PET-OMat-S (machine-learned potential) run on Au2CuAlTe4 (Aem2, orthorhombic) finished: compression modulus = 52 GPa
PET-OMat-S (machine-learned potential) run on Nb4ZrB6 (Cmmm, orthorhombic) finished: compression modulus = 252 GPa
r²SCAN run on Zr4PdNi (I422) finished: compression modulus = 127 GPa
Stillinger-Weber (force field) run on HgCd2S2Te (P3m1) finished: compression modulus = 54 GPa
EAM (force field) run on AlW8 (I4/mmm, tetragonal) finished: compression modulus = 252 GPa
PET-OMat-S (machine-learned potential) run on TbCo4Au (F-43m) finished: compression modulus = 136 GPa
LDA run on Fe2PtCoNi4 (P4/mmm, tetragonal) finished: compression modulus = 251 GPa
HSE run on D022 VPt3 (I4/mmm) finished: compression modulus = 224 GPa
rev-vdW-DF2 run on TiOI2 (R3m, rhombohedral) finished: compression modulus = 46 GPa
GGA-PBEsol run on LiAgSO4 (I-4, tetragonal) finished: compression modulus = 49 GPa
r²SCAN run on Ta2CrAg (P4/mmm, tetragonal) finished: compression modulus = 187 GPa
PET-OMAD-S (machine-learned potential) run on Cd3SeTe2 (P-3m1) finished: compression modulus = 55 GPa
PET-OMat-S (machine-learned potential) run on AgCu2Sn4 (C2/m) finished: compression modulus = 58 GPa
PET-MAD-S 1.6+D3(BJ) (machine-learned potential) run on Zr2S3Se (C2/m, monoclinic) finished: compression modulus = 35 GPa
GGA-PBEsol run on NaLuTe2 (P63/mmc) finished: compression modulus = 33 GPa
GGA-PBEsol run on SrPd2Si2 (P4/nmm) finished: compression modulus = 107 GPa